DFT results

HSE06 hybrid DFT run on MnMoAs (P-43m) finished: average DOS within approximately ±0.4 eV of the Fermi level = 0.192 states/eV per atom
DFT (PBEsol) run on In5Al3Pd2Ce (Cm), +1.5% biaxial strain in the (100) plane (remark: doubtful) finished: average DOS within approximately ±0.4 eV of the Fermi level = 0.925 states/eV per atom
r2SCAN meta-GGA run on PdAuAl2 (C2/m) finished: average DOS within approximately ±0.4 eV of the Fermi level = 0.308 states/eV per atom, ΔE (vs. P-3m1 phase) = -100.6 meV per atom
r2SCAN meta-GGA run on Ag12Ga3Au (Fmm2) (remark: doubtful: the average over energy may be far from the value at the Fermi level itself, and can even change the other way) finished: average DOS within approximately ±0.4 eV of the Fermi level = 0.280 states/eV per atom
r2SCAN meta-GGA run on Ni4Zr3Ge4 (Immm), +4.5% shear strain between [100] and [010] finished: average DOS within approximately ±0.4 eV of the Fermi level = 0.407 states/eV per atom, strain-induced change in total energy = 10.94 meV per atom, τ = 5.203 GPa
sX-LDA run on ordered ZrS0.5Se1.25Te0.25 (P3m1), -1.5% biaxial strain in the (0001) plane finished: average DOS within approximately ±0.4 eV of the Fermi level = 0.161 states/eV per atom
DFT (PBEsol) run on PdCo6Ge4 (P3m1) finished: average DOS within approximately ±0.4 eV of the Fermi level = 1.059 states/eV per atom, spin polarisation near the Fermi level = -34.18 %, Hill-averaged shear modulus G_H = 45.91 GPa, polycrystalline Young's modulus (Hill) = 126.7 GPa, elastic stiffness constant C11 = 281.5 GPa, elastic stiffness constant C12 = 183.1 GPa
DFT (PBEsol) run on Cu3CoNi4O8 (R-3m), on the lattice of Pd4CoCu3O8 finished: average DOS within approximately ±0.4 eV of the Fermi level = 1.103 states/eV per atom, spin polarisation near the Fermi level = -12.18 %, largest atomic spin magnetic moment = 0.364 μB